DFT results

formula  space group  functional  remark  energy relative to the Cmc21 structure [meV/atom]
tin monoxide  F-43m  SevenNet-0 (machine-learned potential)  doubtful: it includes the strain energy of another functional's geometry  326.8
BiPd  P21/c  WC  doubtful: it includes the strain energy of another functional's geometry  -5.05